Calculated properties

[DFT-PBEsol] LaKO2 [R-3m], at 5 gigapascals: change in volume = -6.181 %
[DFT-r2SCAN] Sc2AuIn [P4/mmm], at 2 GPa: change in volume = -2.151 %
[DFT-r2SCAN] GaIn2N3 [P-3m1], at 20 gigapascals: change in volume = -7.927 %
[DFT-r2SCAN] Ga4Te3Se3 [P1], at 8 gigapascals: change in volume = -16.01 %
[DFT-r2SCAN] Ba2NF [R-3m], at 4 gigapascals: change in volume = -6.339 %
[DFT-r2SCAN] ZrBi2SrO6 [R3], at 6 gigapascals: change in volume = -6.987 %
[DFT-HSE06] TeO2 [Fdd2], at 10 GPa: change in volume = -17.62 %
[DFT-r2SCAN] Al4CN2O [I-42m], at 6 gigapascals: change in volume = -2.954 %
[DFT-r2SCAN] NiCo2Ge2 [R3m], at 4 gigapascals: change in volume = -2.169 %
[DFT-HSE06] Cd2RaSb2 [P-3m1], at 4 gigapascals: change in volume = -8.140 %
[DFT-r2SCAN] Mn2N [P63/mmc], at 6 gigapascals: change in volume = -1.668 %
[DFT-r2SCAN] BiIn4Sb3 [I4mm], at 1.5 gigapascals: change in volume = -5.079 %